Simulation summary

We ran LAK on HfRuRhAl (F-43m) and found that its calculated E_gap is 0.00 eV.
When ordered Fe5Si0.5Ge0.5 (C2/m) is calculated with PBEsol, the calculated E_gap is 0.00 eV.